Simulation summary

| Formula | Symmetry | Functional | Hf 5d contribution to N(EF) in states per eV per Hf atom | Zn 3d contribution to N(EF) in states per eV per Zn atom | Ge 4s contribution to N(EF) in states per eV per Ge atom | Ge 4p contribution to N(EF) in states per eV per Ge atom |
|---|---|---|---|---|---|---|
| HfZnGe | I4/mmm, tetragonal | r²SCAN | 0.57 | 0.012 | 0.015 | 0.24 |